hexagonal Mn3Ge (P63/mmc), -1.5% uniaxial strain along [0001] by OFR2 → N(E) within ~0.2 eV of E_F 0.627 states/eV per atom, degree of spin polarisation around E_F -21.86 %, largest local magnetic moment (spin contribution) 3.166 Bohr magnetons; vs lab value: unstrained Mn3Ge (D0_19, P63/mmc): ordered moment 2.4 μB (for Mn, 77 K, composition Mn3.4Ge)
NiIn2 (I4/mcm) by sX-LDA (remark: doubtful) → N(E) within ~0.2 eV of E_F 0.418 states/eV per atom
Dy2ScInO (P4/mmm) by DFT-r2SCAN (remark: doubtful) → N(E) within ~0.2 eV of E_F 1.598 states/eV per atom
Sc2FeCuCo4C2 (No. 139), at p = 8 GPa by DFT-r2SCAN → N(E) within ~0.2 eV of E_F 0.542 states/eV per atom